DFT results

Within r²SCAN+rVV10, an adsorbed Al 3-mer on clean rutile-type TiO2(110) (lowest form found, unreacted with the surface) (remark: this method missed its lab check; an atom lies within the surface; the lowest form lies wholly beneath the top layer; depends on the slab's thickness) is found to have a ΔE per atom relative to bulk metal of -1.03 eV and a binding energy per atom relative to free atoms (positive = bound) of 4.77 eV.